First-principles data

compound	space group	functional	calculated ΔE_g (smallest vertical gap minus band gap, GLLB-SC) [eV]
orthorhombic cesium tin bromide	-	GLLB-SC	0.00
Ag₃Rb₃As₂	R-3m, #166	GLLB-SC	0.09